Simulation summary

Task: estimate the RPBE//rev-vdW-DF2 result for the reaction OH* → H* + O* on Si-terminated ZrSi2(021) (axes c < a < b) (remark: not checked against measurements).
Answer: ΔE_rxn (species adsorbed separately) -0.47 eV

Task: estimate the PBEsol result for cleavage through a sheet of interstitial C in the (0001) plane of Co [P63/mmc] (4.78 C per nm² or 1 per 4 primitive cells of the plane, neutral cell, cut between atomic planes 1.98 Å apart).
Answer: decohesion energy without relaxation at a separation of 0.25 Å beyond the equilibrium interplanar spacing 0.492 J/m^2, decohesion energy without relaxation at a separation of 0.45 Å beyond the equilibrium interplanar spacing 1.266 J/m^2, decohesion energy without relaxation at a separation of 0.53 Å beyond the equilibrium interplanar spacing 1.607 J/m^2, decohesion energy without relaxation at a separation of 0.65 Å beyond the equilibrium interplanar spacing 2.118 J/m^2, decohesion energy without relaxation at a separation of 0.9 Å beyond the equilibrium interplanar spacing 3.089 J/m^2 and decohesion energy without relaxation at a separation of 1.4 Å beyond the equilibrium interplanar spacing 4.430 J/m^2

Q: What does HSE06-D3//r2SCAN+rVV10 give for CF₄ on 4H-SiC(0001) terminated by one H atom per surface Si atom (molecularly adsorbed at 1.02 per nm²) (remark: not checked against measurements)?
A: The adsorption energy, negative when adsorption is favourable is -0.13 eV.

Task: estimate the r2SCAN+rVV10 result for the reaction Ge-S + H2O → Ge-OH + H-S of one molecule with one Ge-S bond in vitreous GeS₂ (single typical site: bond length 2.23 Å, Ge under attack with 4 S neighbors, departing S with 2 Ge neighbors and a bond angle of 109°) (remark: barely checked against measurements; a learned potential made the glass; other bonds change too; probably about 0.2 eV too low, to judge by coupled cluster on molecules; includes the molecule's move from another atom, where it may react more easily).
Answer: energy barrier relative to the most stable pre-reaction complex at the bond 1.04 eV

Task: estimate the DD-RSH-CAM result for interstitial Cl in h-BN [P63/mmc].
Answer: shortest Cl–N bond length, q = +1 2.00 Å, shortest Cl–N bond length, q = 0 2.23 Å and shortest Cl–B bond length, q = -1 1.87 Å

Task: estimate the r2SCAN result for an In atom (bonded to 6 O; 3.31 Å from the defect) at interstitial H (charge -1; as a hydroxyl; nearest metals In at 2.6 Å, In at 2.6 Å, In at 3.2 Å, Ga at 3.2 Å and In at 3.3 Å) in amorphous In-Ga mixed oxide with a molar In-to-Ga ratio of 3:1 (remark: such values missed their lab check, which had only other elements; a learned potential made the glass; it may ionize in a larger cell; metals trap two of the electrons, and in HSE06 such forms are almost never as stable as charge +1).
Answer: quadrupole coupling constant C_Q of ¹¹⁵In 149 MHz and electric-field-gradient (EFG) asymmetry η 0.47

Task: estimate the optB88-vdW//PBE0-D3(BJ) result for the gas-phase reaction SiH3F → SiHF + H2 (remark: the same calculation in ωB97M-V missed its lab check on main-group barriers).
Answer: one-step enthalpy of activation, 298 K 248.7 kJ mol⁻¹

Q: What does ωB97M-V/SMD//B3LYP-D4 with no outer waters give for [RuF₃(H₂O)₃]+ in water (octahedral, spin multiplicity 3)?
A: The lowest Ru–F Wiberg bond index is 0.56, the maximum Ru–F bond order (Wiberg) is 0.65, the minimum Ru–water Wiberg bond order is 0.35 and the largest Ru–water Wiberg bond order is 0.40.

Task: estimate the r2SCAN with a full core hole result for an O atom (neighbours Ga at 1.84 Å (which has 4 O), Zn at 1.87 Å (4 O), In at 2.09 Å (6 O)) in amorphous mixed oxide of indium, gallium and zinc in the atomic proportions 4:2:3 (sample 2, generated by quenching, no defect introduced, smeared by 1 eV, energy axis anchored to the peak position measured for ZnO) (remark: not checked against measurements; a learned potential made the glass).
Answer: O K-edge σ_abs at peak 1 of 2 0.96 Mb and σ_abs at O K-edge peak 2 of 2 0.95 Mb

Task: estimate the r2SCAN+rVV10//rev-vdW-DF2 result for dissociation of adsorbed SiCl₂I into SiCl₂* and I* on Si-terminated NbSi₂(10-12) (remark: the same calculation in rev-vdW-DF2 missed its lab check).
Answer: intrinsic activation energy of the surface step, from the adsorbed reactant 0.07 eV

Task: estimate the scalar-relativistic r2SCAN result for a free pair of neutral argon and tantalum atoms (lowest-energy electronic solution found, vs. two non-interacting atoms) (remark: not checked against measurements).
Answer: E_int at R = 0.3 Å 7625.2 eV, E_int at R = 0.35 Å 5090.8 eV, E_int at R = 0.4 Å 3516.0 eV, E_int at R = 0.45 Å 2469.2 eV, E_int at R = 0.5 Å 1767.1 eV and E_int at R = 0.6 Å 970.3 eV

Task: estimate the PBEsol result for SrSnO₃ crystallized in a perovskite lattice ((110)-oriented film under +2% biaxial strain, Pnma phase, pseudocubic axes with a ≤ b, single domain, constant strain, T = 0 K) (remark: not checked against measurements).
Answer: mean zero-frequency dielectric permittivity ε(0) 18.3, static dielectric constant ε_s normal to the film plane 16.5, total (electronic + ionic) dielectric constant along a 16.9, ε_b(0) 16.9 and static permittivity parallel to the c axis 20.9

Q: What does PBEsol + Boltzmann transport with a constant mean free path give for tetragonal Zr₂Ni₂Sn [P4₂/mnm, no. 136] (r2SCAN lattice parameters and atomic positions) (remark: not checked against measurements)?
A: The orbital MR (B ⊥ I, Bλ = 100 T nm, three-axis average) is 3.0 %, the orbital MR (B ⊥ I, Bλ = 1000 T nm, three-axis average) is 82 %, the orbital contribution to the longitudinal magnetoresistance at Bλ = 100 T nm, averaged over x, y and z is 1.1 % and the orbital contribution to the longitudinal magnetoresistance at Bλ = 1000 T nm, averaged over x, y and z is 21 %.

Task: estimate the rev-vdW-DF2 result for N/Ti-terminated TiN(100) with adsorbed Ti(HBr)(NH₂)Br₂.
Answer: shortest adsorbate-to-substrate Ti–N bond distance 1.94 Å, shortest Ti(adsorbate)–Ti(surface) bond length 2.91 Å, shortest adsorbate-to-substrate Br–Ti bond distance 2.76 Å, shortest adsorbate-to-substrate N–Ti bond distance 2.19 Å, largest Ti-Br bond length inside the adsorbate 2.79 Å and d(Br–H) in the adsorbate 1.60 Å

Q: What does ωB97M-V without VV10//ωB97X-D3(BJ) give for gaseous Si(allyl)Cl3 (name: (allyl)trichlorosilane)?
A: The permanent dipole moment is 1.74 D.

Task: estimate the ωB97M-V/SMD//B3LYP-D4 with no outer waters result for the binding of the C₂H₄NO₂⁻ anion to [In(C₂H₄NO₂)(H₂O)₄]²⁺ yielding [In(C₂H₄NO₂)₂(H₂O)₂]⁺ + 2 H₂O in water (ligand, in any protonation state: glycinate) (remark: this method missed its lab check; the method's mean absolute error on like measurements is 8.1 log units).
Answer: common logarithm of the equilibrium binding constant at 25 °C 16.3 and standard Gibbs free energy of reaction at 25 °C -93.2 kJ mol⁻¹

Task: estimate the r2SCAN+rVV10 result for the reaction [C4H12NSi]* + Mo(cht)(CO)3 → [C4H12NSi]Mo(cht)(CO)2* + CO (Mo(cht)(CO)3 = tricarbonyl(cycloheptatriene)molybdenum) at a full inhibitor layer of bis(dimethylamino)dimethylsilane (bound by SiMe2(NMe2)2 + H* → SiC4H12N* + C2H7N; 1.8 per nm²) on a-Al₂O₃ (7.2 OH/nm²) (A = 1.11 nm² per cell) (remark: a spectator ligand has slipped on or left its metal; an unconfirmed saddle; one patch of a glass that a learned potential made; the slab has a lower form).
Answer: reacting Mo···N separation at the transition state 2.35 Å and reacting Mo···C separation at the transition state 2.96 Å

Q: What does CCSD(T)//PBE0-D3(BJ) give for the gas-phase reaction GeF4(PMe3) → GeF4 + PMe3 (remark: not checked against measurements)?
A: The BDE_298 is 66.2 kJ mol⁻¹.

Q: What does HISS give for Cl on O's site in amorphous InGaZnO4 of low density (5.24 g/cm³) (at an O site originally bonded to Ga at 1.81 Å, Ga at 1.86 Å, Zn at 2.00 Å) (remark: a learned potential made the glass; not checked against measurements; one site in one model; the ion has left its site, so it's more like an interstitial near a neutral vacancy)?
A: The transition level (+1/-1) below E_c is -0.28 eV.

Q: What does optB86b-vdW give for a stack of α-In2Se3-type Ga2Se3 (fourfold side down), α-In2Se3-type Ga2Se3 (fourfold side down) and α-In2Se3-type Ga2Se3 (fourfold side up) (bottom to top) in AbBcA BaAcB AcBbA stacking (registry given bottom first, anions in caps) (remark: not checked against measurements; rough, as the gap is nearly or fully closed)?
A: The valence-band maximum (VBM) vs. vacuum above the slab is -4.983 eV and the conduction band minimum relative to the top vacuum level is -4.923 eV.

Q: What does r2SCAN+rVV10 give for antipolar orthorhombic (Pbca) ZrO2 with Ba on 3.12% of the cation sites and compensating vacancies on 1.56% of the O sites (clamped to the polar phase's (001) plane at +1% biaxial strain, in its own lowest orientation, one quasi-random Zr31BaO63 cell)?
A: The mean q_B(Ba) is 1.54 e, the mean q_B(Zr) is 2.68 e and the mean q_B(O) is -1.34 e.

Q: What does harmonic transition-state theory on rev-vdW-DF2 give for the reaction SiI3N(C(CH3)(NCH3))(CH3)* → SiI2N(C(CH3)(NCH3))(CH3)* + I* on Sc/Si-terminated ScSi(010) (axes c < a < b) (remark: this method missed its lab check on barriers; the program warned about an electronic state; it probably has a faster way to split; no saddle, as the path falls straight to the products; a reactant or product has no intact minimum; further bonds break past the saddle)?
A: The log10(k_rev/s⁻¹) at 300 °C, per site at unit coverages is -8.5.

Task: estimate the optB88-vdW//rev-vdW-DF2 result for the surface reaction Mo(OH)_ads → MoO_ads + H_ads on tetragonal MoSi₂(110) terminated by both Mo and Si atoms (remark: the same calculation in rev-vdW-DF2 missed its lab check).
Answer: intrinsic activation energy of the surface step, from the adsorbed reactant 1.24 eV

Q: What does r2SCAN give for an O vacancy near the interface of Al2O3 on Al0.25Ga0.75N(0001) (4.8 Å into the amorphous Al2O3 from interface 1, the Ga face, (0001), of Al0.25Ga0.75N against Al2O3, total charge +1, reaction: H in the O vacancy → the vacancy + H on a nearby anion) (remark: one path at one site in one model; only H's modes are counted; not checked against measurements)?
A: The zero-point vibrational energy (ZPVE) correction to the forward barrier height, with H is -0.071 eV, the ΔZPE of the forward barrier for D is -0.050 eV, the ΔE_ZPE,rev (H) is -0.161 eV, the ZPE correction to the reverse activation energy (D) is -0.114 eV, the zero-point energy correction to the reaction energy, with hydrogen is 0.091 eV and the ΔZPE of reaction for D is 0.064 eV.

Task: estimate the HSE06//r2SCAN+rVV10 result for a Co adatom on bare MgO(100) (remark: the same calculation in r2SCAN+rVV10 missed its lab check on barriers).
Answer: adatom migration barrier for hopping in the most favourable direction 0.622 eV

Task: estimate the r2SCAN result for cubic Pd [Fm-3m, no. 225] (tensile loading in the [110] direction, uniaxial stress state) (remark: a lower, probably false magnetic state was set aside; run without spin, though a magnetic state lies lower at the highest stress).
Answer: volumetric strain at a tensile strain of 12.5% 1.3 %

Task: estimate the HSE06-D3(BJ)//r2SCAN+rVV10 result for the etch step *Hf + *OH + HF(g) + H2O(g) → *Hf-F + H2O(g) + H2O(g) (HF turning OH into H2O, with H2O as the proton's relay) on hydroxylated monoclinic HfO2(001), with 7.6 bridging OH per nm² (1.06 nm² cell) (remark: not checked against measurements; a lower path may exist; the barrier may be largely the molecule's release from another site).
Answer: E_a from the adsorbed state 0.15 eV, transition-state energy relative to the separated reactants -1.33 eV and reverse activation energy from the adsorbed products 0.25 eV

Q: What does RPBE give for the hcp Ru(0001) / 4 atomic planes of hcp Ti(0001) / fcc Rh(111) junction (stack listed bottom to top, 16:13:16 surface unit cells, maximum strain 1.2%, twist between close-packed rows of successive crystals 14° then 14°) (remark: the same calculation in r2SCAN missed its lab check; an idealized interface)?
A: The work of adhesion (between the lower Ru and the Ti) is 4.33 J/m² and the work of adhesion between the Ti and the upper Rh is 4.69 J/m^2.

Q: What does a collision-limit estimate on ωB97M-V//PBE0-D3(BJ) give for the gas-phase reaction SF5 → SF4 + F (remark: not checked against measurements)?
A: The log10 of the upper limit to the high-pressure-limit rate constant (s⁻¹) at 200 °C is 0.2, the log10 of the upper limit to the high-pressure-limit rate constant (s⁻¹) at 300 °C is 3.2 and the log10 of the upper limit to the high-pressure-limit rate constant (s⁻¹) at 400 °C is 5.3.

Task: estimate the B3LYP-D4/C-PCM result for the aqueous cleavage of the Si-N bond of Si(NH2)2-NH in the ring Si(NH2)2NH(SiH2NH) (a cluster model of silicon nitride) by water (3 further explicit waters, in pure water, associative path) (remark: this method missed its lab check; ωB97M-V's Si-N barriers are far below those from measured etch rates).
Answer: increase in Gibbs energy at 25 °C across the pair of points setting the barrier in ωB97M-V 65.5 kJ mol⁻¹

Q: What does r2SCAN+rVV10 give for the 6-cation-layer unsupported (001) slab of anatase TiO₂ (space group I41/amd) (2×2 surface supercell (57 Å²), each surface carrying 3 substitutional NH on O sites) (remark: not checked against measurements; sensitive to the arrangement of H; the k-mesh can miss a band edge)?
A: The ionization energy averaged over both surfaces is 5.51 eV, the electron affinity χ (two-surface average) is 4.17 eV and the calculated VBM–CBM gap (counting any surface states) is 1.34 eV.

Q: What does r2SCAN give for orthorhombic ScNiB₄ [Pbam, no. 55] (at the r2SCAN equilibrium geometry, lattice constants ordered c < a < b)?
A: The ρλ along the a axis at constant λ is 18.3 ×10⁻¹⁶ Ω m², the b-axis ρ₀λ figure of merit in the constant-mean-free-path approximation is 30.3 ×10⁻¹⁶ Ω m², the ρ₀λ product along c (constant mean free path approximation) is 10.9 ×10⁻¹⁶ Ω m² and the ρλ product (constant mean free path, from the direction-averaged conductivity) is 16.7 ×10⁻¹⁶ Ω m².